Computed values

With r2SCAN, we obtain for the (111) face of YKCs2H6 [Fm-3m] a surface energy of 0.29 J/m2. With r2SCAN, harmonic, we obtain for SrAl2O4 [Fd-3m] a lowest optical phonon at Γ (negative if imaginary) by r2SCAN of 140 cm⁻¹, a highest phonon at Γ without the LO shift by r2SCAN of 780 cm⁻¹, a lowest phonon among the waves that double the cell (negative if imaginary) by r2SCAN of -41 cm⁻¹, a most imaginary phonon (negative, or 0 if there is none) by r2SCAN of -41 cm⁻¹ and a top of the phonon spectrum by r2SCAN of 783 cm⁻¹. Calculations on Li3Cu(C6H4O3N)4·4H2O [P1] with r2SCAN+D4 yield a shear modulus of 8 GPa and a Young's modulus of 21 GPa. Calculations on Al3BC [P6_3cm] with HSE06 yield a calculated least direct gap of 1.97 eV.